HSE06 + spin-orbit coupling run on potassium trichlorocuprate(I) (K2CuCl3) in Pnma, conduction electrons finished: thermoelectric power at 900 K and a carrier density of 1e+18 cm⁻³ = -531 μV K⁻¹, thermoelectric power at 900 K and a carrier density of 1e+19 cm⁻³ = -335 μV K⁻¹, thermoelectric power at 900 K and a carrier density of 1e+20 cm⁻³ = -154 μV K⁻¹
DFT (r2SCAN) run on D022 vanadium trialuminide finished: vibrational Helmholtz energy A_vib at 50 K = 53 meV per atom, vibrational Helmholtz energy A_vib at 100 K = 52 meV per atom, vibrational Helmholtz energy A_vib at 200 K = 44 meV per atom, vibrational Helmholtz energy A_vib at 298 K = 28 meV per atom, vibrational Helmholtz energy A_vib at 600 K = -62 meV per atom, vibrational Helmholtz energy A_vib at 1000 K = -239 meV per atom
DFT (r2SCAN) run on NdIrIn2 in Cmcm finished: bulk resistivity at room temperature = 40.0 μΩ·cm
r2SCAN and r2SCAN+rVV10 run on ordered Mg0.5Hg0.5Te in R3m finished: ε_s = 13.3